Simulation summary

PBEsol gives monoclinic ordered Cu2Sn0.5Ge0.5Te3 [Cm] ([010] axis strained uniaxially by +0.5%) a D(E) averaged from about 0.4 eV below to about 0.4 eV above E_F of 0.240 states/eV per atom, a strain energy of 0.131 meV/atom and an applied uniaxial stress (σ > 0 for tension) of 0.324 GPa.
HSE06 gives orthorhombic Pt2CoMo [Pmm2] (up-up-down-down antiferromagnetic order) a D(E) averaged from about 0.4 eV below to about 0.4 eV above E_F of 0.393 states/eV per atom and a max. atomic spin moment m_s of 2.388 Bohr magnetons.
LDA predicts that orthorhombic Ni3Pd [Imm2] (ferromagnetic) has a D(E) averaged from about 0.4 eV below to about 0.4 eV above E_F of 1.714 states/eV per atom, a spin polarization around the Fermi energy of -59.61 % and a max. atomic spin moment m_s of 0.689 Bohr magnetons.
rev-vdW-DF2 predicts that orthorhombic Mo2TiWTe8 [Imm2] has a D(E) averaged from about 0.4 eV below to about 0.4 eV above E_F of 0.458 states/eV per atom.